Computed values

Q: What does LAK + Boltzmann transport with a constant mean free path give for Cu2Sb (P4/nmm) (r2SCAN structure) (remark: the same calculation in r2SCAN missed its lab check)?
A: The 295 K Hall concentration (unsigned, from the mean Hall coefficient) is 4.59 ×10²² cm⁻³ and the μ$_H$(295 K) per nm of mean free path is 1.15 cm²/Vs.

Q: What does r2SCAN+rVV10 give for the reaction O-H* + MoCp2H2 → O-MoH(C5H5)2* + H2 (MoCp2H2 = bis(cyclopentadienyl)dihydridomolybdenum) at a full inhibitor layer of bis(dimethylamino)dimethylsilane (bound by SiMe2(NMe2)2 + H* → SiC4H12N* + C2H7N; 2.1 per nm²) on amorphous SiO2 with 4.1 OH per nm² (1.45 nm² cell) (remark: a spectator ligand has slipped on or left its metal; an unconfirmed saddle; one patch of a glass that a learned potential made; the slab has a lower form)?
A: The net Bader charge of the reacting O atom at the TS is -1.45 e and the net Bader charge of the reacting Mo atom at the TS is 1.47 e.

Q: What does scalar-relativistic ωB97M-V give for an isolated pair of neutral Nb and Cs atoms (lowest electronic state found, classical scattering by the repulsive part of the potential, by centre-of-mass energy) (remark: not checked against measurements)?
A: The momentum-transport cross section for collisions at 100 eV is 5.81 Å², the momentum-transport cross section for collisions at 300 eV is 3.63 Å², the momentum-transport cross section for collisions at 1000 eV is 1.95 Å² and the momentum-transport cross section for collisions at 3000 eV is 1.05 Å².

Q: What does r2SCAN+rVV10 give for Y-substituted wurtzite Al$_{0.67}$Sc$_{0.33}$N (8.33% cation-site substitution) ((0001) film, ε$_{xx}$ = ε$_{yy}$ = +2%, single SQS cell (Al$_{28}$Sc$_{16}$Y$_4$N$_{48}$))?
A: The crystal density is 3.563 g/cm³, the effective polar optical phonon frequency in the plane normal to c is 565 cm⁻¹ and the effective frequency of polar phonons polarized along c is 423 cm⁻¹.

Q: What does rev-vdW-DF2 give for the reaction AlBrCl* → AlCl* + Br* on Al/Sc-terminated Al3Sc(111)?
A: The breaking Al-Br bond distance at the TS is 3.20 angstrom, the magnitude of the imaginary vibrational wavenumber at the saddle point, slab kept rigid is 60 cm⁻¹, the Q$_{ads}$^TS (Bader, net) is -0.75 e and the ZPE difference between transition state and initial state is -0.01 eV.

Task: estimate the transition-state theory on rev-vdW-DF2//r2SCAN+rVV10 result for the etch step (*Ge)(*Si)SiCl2 + HCl(g) → (*Si)SiCl3 + *GeH (HCl breaking the Si-Ge back bond; once the site has reacted with 1 HCl) on Si0.5Ge0.5(100)-(2×1), with one Cl on each dimer atom (1.22 nm² cell) (remark: r2SCAN+rVV10 missed its lab check on barriers; includes the strain of a crowded layer; one random arrangement of the alloy).
Answer: log10 r (r in s⁻¹ per free site) from the gas phase at 1 Torr, 25 °C -19.3, log10 r (r in s⁻¹ per free site) from the gas phase at 1 Torr, 250 °C -10.0, log10 r (r in s⁻¹ per free site) from the gas phase at 1 Torr, 600 °C -4.9 and log10 of the kinetic constant in s⁻¹ for the adsorbed molecule passing over the barrier at 25 °C -12.7

Task: estimate the DD-RSH-CAM result for W on Zr's site in monoclinic ZrO2 (P21/c) (remark: a charge may not be stable).
Answer: lower limit of the stable charge states -2 e

Q: What does RPBE//r2SCAN+rVV10 give for the ligand transfer F* + Hacac → acac* + HF, which hands acac to a top Y atom (originally bonded to 8 F) on YF3(010) (1.66 nm² cell) (remark: not checked against measurements)?
A: The pre-reaction adsorption energy, negative for a bound state is 0.12 eV, the net reaction energy including product desorption, relative to the separated reactants is 0.78 eV, the energy of the adsorbed products relative to the separated reactants, before desorption is 0.36 eV and the reaction energy of the product desorption step is 0.42 eV.

Task: estimate the r2SCAN molecular dynamics result for the recoil ejection of TiO from the surface of initially clean TiN(100) with 1.4 O atoms added per nm² (individual trajectory after a 7.891 eV surface-normal kick toward the vacuum on TiO as a whole, linked to the slab by 5 Ti–N bonds, its Ti located 1.66 Å below the uppermost atom, 0.71 nm² cell at 0 K).
Answer: rise in potential energy 10.48 fs into the simulation 0.87 eV, rise in potential energy 22.87 fs into the simulation 2.82 eV, rise in potential energy 38.42 fs into the simulation 4.63 eV, rise in potential energy 58.07 fs into the simulation 5.99 eV, rise in potential energy 86.14 fs into the simulation 6.81 eV and rise in potential energy 119.82 fs into the simulation 6.85 eV

Task: estimate the HSE06 on r2SCAN geometries result for a Zn atom (bonded to 4 O; 3.08 Å from the defect) at interstitial H (charge -1; as a hydroxyl; nearest metals Zn at 2.4 Å, Zn at 2.5 Å, Zn at 2.6 Å, In at 2.8 Å and Zn at 3.1 Å) in amorphous In-Ga-Zn-O (In:Ga:Zn = 1:1:2) (remark: such values missed their lab check; a learned potential made the glass; it may ionize in a larger cell; metals trap two of the electrons, and in HSE06 such forms are almost never as stable as charge +1).
Answer: nuclear quadrupole coupling constant C_Q of ⁶⁷Zn 14.7 MHz

Q: What does r2SCAN+rVV10 give for the TaCl$_5$ adsorption complex on clean Cu(111) (molecular adsorption, coverage 1.14 nm⁻²)?
A: The Bader charge on the adsorbate (net, positive for electron loss) is -0.55 e and the adsorption-induced work function change is 0.38 eV.

Q: What does ωB97M-V/SMD//B3LYP-D4 with no outer waters give for [Co(C$_2$H$_3$O$_3$)(H$_2$O)$_4$]⁺ in aqueous solution (octahedral, quartet, ligand bound by 1 alcohol OH and 1 carboxyl O, protonated at coordinated alcohol O; ligand, in any protonation state: glycolate)?
A: The HOMO energy is -10.045 eV, the ε$_{LUMO}$ (orbital may be diffuse) is 0.457 eV, the solvation energy from a continuum solvent model is -435.4 kJ mol⁻¹ and the dipole moment relative to the centre of mass is 19.78 D.

Task: estimate the ωB97M-V//ωB97X-D3(BJ) result for the gas-phase dissociative electron attachment e⁻ + CCl2I → CClI + Cl⁻ (remark: not checked against measurements).
Answer: thermodynamic energy threshold E$_{thr}$ at 0 K -0.55 eV

Task: estimate the ωB97M-V//PBE0-D3(BJ) result for the gas-phase reaction Ti(NMe2)3(StBu) → Ti(NMe2)3(SH) + Me2C=CH2 (remark: not checked against measurements).
Answer: 298 K reaction enthalpy 62.8 kJ mol⁻¹, ΔG (298 K, 1 bar) 3 kJ mol⁻¹, ΔG (500 K, 1 bar) -39 kJ mol⁻¹ and ΔG (700 K, 1 bar) -81 kJ mol⁻¹

Q: What does r2SCAN meta-GGA give for a self-supporting film (orientation (110), thickness 0.21 nm) of cubic AlIr (Pm$\bar{3}$m, No. 221) (1 ML thick) (remark: magnetic here, unlike the bulk, perhaps spuriously)?
A: The electronic density of states at the Fermi energy, N(E$_F$) is 0.867 states/(eV atom).

Task: estimate the r2SCAN with a full core hole result for the mean spectrum of 8 random O atoms in InGaZnO$_4$ in a low-density amorphous state at 5.53 g/cm³ (undefected host, quenched structure no. 2, broadening width 1 eV, energies corrected to reproduce the experimental peak in ZnO) (remark: not checked against measurements; a learned potential made the glass).
Answer: O K-edge XANES peak height (absolute cross section, peak 1 of 2) 0.93 Mb and O K-edge XAS peak cross-section (peak 2 of 2) 0.40 Mb

Task: estimate the DFT (PBEsol) result for L21 Cu$_2$InLu (remark: not checked against measurements).
Answer: squared Drude plasma energy 28.1 eV²

Q: What does ωB97M-V//ωB97X-D3(BJ) give for gaseous CH2F (name: fluoromethyl radical)?
A: The adiabatic ionization energy (AIE) is 8.95 eV and the adiabatic EA is 0.22 eV.

Task: estimate the r2SCAN-D4/SMD//B3LYP-D4 result for Si-Si bond cleavage in Si(OH)F$_2$-SiH$_3$ (a cluster model of silicon) by OH⁻ in aqueous solution (microsolvated by 3 extra waters, 1 mol/L etchant, associative route) (remark: this method missed its lab check).
Answer: Gibbs free energy of association of the separated reactants into the reactant complex at 25 °C -35.4 kJ mol⁻¹, ΔG(separated reactants → TS1) for Si-O formation with 2 H transfers at 25 °C 11.3 kJ mol⁻¹, relative Gibbs energy of the intermediate adduct (25 °C, separated reactants taken as zero) -49.1 kJ mol⁻¹, free energy of the second transition state (Si–Si bond breaking with hydrogen transfer) with respect to the isolated reactants at 25 °C 0.6 kJ mol⁻¹ and ΔG of the product complex vs. separated reactants (25 °C) -157.2 kJ mol⁻¹

Task: estimate the r2SCAN ΔSCF on r2SCAN+rVV10 geometries result for a surface Mg atom (bonded to 5 O, and to Cl of the adsorbate; 0.1 Å above the adsorbate-free surface's top heavy atom; one of 4 alike) beside intact adsorbed SiCl4 on clean MgO(100) (0.71 nm⁻² coverage) (remark: its lab check passed, but had no case like this; its calibration, in a metal, may not carry over; a bond of the surface opens).
Answer: Mg 2p3/2 binding energy (referenced to the vacuum level of the adsorbate-free surface, calibrated to one measured line) 54.02 eV

Task: estimate the RPBE result for the Si vacancy in the terminating Si layer of C49 TiSi$_2$(110) (surface atoms displaced to the lowest-energy structure found in the as-cut cell) (remark: not checked against measurements; uses lower magnetic states in which it wasn't relaxed; this form of the face wouldn't be stable in equilibrium).
Answer: E$_f$,eff (300 °C, stoichiometric bulk reference) -0.17 eV

Task: estimate the HISS result for N_O in amorphous In-Zn oxide (In:Zn = 5:1) (O site, d(In–O) = 2.09, 2.14, 2.19 Å in the defect-free cell) (remark: a learned potential made the glass; not checked against measurements, and a related check on crystals missed; a single hole may be bound too weakly; one site in one model).
Answer: correlation energy U -0.12 eV

Q: What does r2SCAN meta-GGA give for a neutral Hf vacancy in Hf (P63/mmc) (remark: not checked against measurements)?
A: The defect formation energy is 2.52 eV.

Task: estimate the optB88-vdW//rev-vdW-DF2 result for Ir(acac)3 + O → Ir(CH$_3$C(O)CC(CH$_3$)O)(acac)2 + OH (reactants and products adsorbed on Ir(111)) (acac: acetylacetonate) (remark: the same calculation in rev-vdW-DF2 missed its lab check; the barrier may be far too high, as the path may not begin at the reactant's lowest pose).
Answer: activation barrier with respect to the separately adsorbed reactants 1.37 eV

Q: What does HSE06 on r2SCAN geometries give for a Zn atom (bonded to 5 O at 1.95 to 2.19 Å) in amorphous In-Ga-Zn oxide (In:Ga:Zn = 4:2:3) (defect-free, quenched sample 1) (remark: such values missed their lab check; a learned potential made the glass)?
A: The nuclear quadrupole coupling constant C_Q of ⁶⁷Zn is -13.2 MHz.

Task: estimate the scalar-relativistic r2SCAN result for a neutral H atom interacting with a neutral Fe atom in vacuum (unrestricted formalism, lowest electronic state obtained).
Answer: mean-square total spin ⟨S²⟩ at a distance of 1.2 Å 3.78 and mean-square total spin ⟨S²⟩ at a distance of 1.3 Å 3.82

Task: estimate the ωB97M-V/SMD//B3LYP-D4 with 12 explicit outer waters result for the aqueous half-reaction [CuF3(H2O)3]⁻ + e⁻ ⇌ [CuF3]²⁻ + 3 H2O (remark: the method's mean absolute error on like measurements is 0.19 V; a species may have a lower form).
Answer: standard electrode potential vs SHE -0.15 V

Q: What does PBE0-D3(BJ) give for gaseous BCl3(C2H4)?
A: The dipole moment is 0.33 D, the HOMO level is -8.05 eV, the theoretical HOMO-LUMO energy gap is 6.41 eV, the zero-point energy (ZPE) is 156.6 kJ mol⁻¹, the S°(298 K) is 407 J/(mol K) and the harmonic frequency of the strongest IR band is 970 cm⁻¹.

Q: What does r2SCAN+rVV10 give for polar orthorhombic ZrO$_2$ with Ge substituting for 6.25% of the cations ((001) film, ε$_{xx}$ = ε$_{yy}$ = +1%, single SQS cell (Zr$_{30}$Ge$_2$O$_{64}$))?
A: The mean Born charge of germanium is 4.45 e, the mean Born charge of zirconium is 5.36 e and the mean Born charge of oxygen is -2.65 e.

Task: estimate the r2SCAN+rVV10 result for a full inhibitor layer of butylamine (bound by BuNH2 + OH* → C4H10N* + H2O) on a-HfO$_2$ (6.7 OH/nm²) (supercell area 1.19 nm², surface density 4.2 molecules per nm²) (remark: this method missed its lab check on layers' densities and losses; one patch of a glass that a learned potential made; the full layer is unfavourable at 200 °C and 100 Pa).
Answer: mean ΔE$_r$ per molecule 0.39 eV and energy change on re-adsorption of the most loosely bound inhibitor molecule 0.42 eV

Task: estimate the rev-vdW-DF2//r2SCAN+rVV10 result for the reaction Ru(dmbd)(CO)3 → Ru(dmbd)(CO)2* + CO* (Ru(dmbd)(CO)3 = tricarbonyl(2,3-dimethylbutadiene)ruthenium) at a full inhibitor layer of aniline (bound by aniline → C6H6N* + ½ H2; 1.9 per nm²), less one molecule per cell, on bare ruthenium(0001) (supercell area of 1.57 nm²) (remark: not checked against measurements).
Answer: ΔE$_{rxn}$ (separated reactants → adsorbed products) -4.16 eV

Task: estimate the transition-state theory on rev-vdW-DF2//r2SCAN+rVV10 (no better than guessing on published processes) result for the initial uptake of HfCl4 with no inhibitor on θ-TaN(0001), with a full layer of NH in the places of the next N versus amorphous SiO2 with 4.1 OH per nm² (precursor at 10 Pa) (remark: this method missed its lab check on sticking probabilities; first steps on ideal surfaces, not a film's selectivity; one patch of a glass that a learned potential made; the slab has a lower form; this approach missed its lab check on selectivity).
Answer: log10 of the uptake rate on NH-covered TaN over that on SiO2 (150 °C) 0.1, log10 of the uptake rate on NH-covered TaN over that on SiO2 (250 °C) 0.4 and log10 of the uptake rate on NH-covered TaN over that on SiO2 (350 °C) 1.0